DFT results

[GW (G0W0 from PBEsol)] akimotoite (MgSiO3) (R-3), -3% biaxial strain in the (0001) plane, other dimensions held: calculated minimum direct band gap = 9.285 eV; vs expt.: unstrained MgSiO3 (enstatite, Pbca): band gap 8.8 eV (300 K, normal-incidence specular reflectance)
[GFN1-xTB (tight binding)] W4Se7Te (P3m1), +1% biaxial strain in the (0001) plane: calculated minimum direct band gap = 1.687 eV
[revPBE] C₃Si (P4̄m2, tetragonal), (001) in-plane biaxial strain of -1%: calculated minimum direct band gap = 1.822 eV
[r2SCAN] orthorhombic La₂TiO₅, (010) in-plane biaxial strain of +2%: calculated minimum direct band gap = 3.966 eV